DFT results

| Formula | Symmetry | Case | Functional | Remark | EA [eV] | observed |
|---|---|---|---|---|---|---|
| zirconium tin selenide (ZrSn3Se8) | - | atomically thin sheet | HSE | - | 5.74 | - |
| γ-GaSe | R3m, #160 | atomically thin sheet, 4 layers | HSE06@PBE | doubtful | 3.77 | GaSe (phase not stated): electron affinity = 3.35 eV |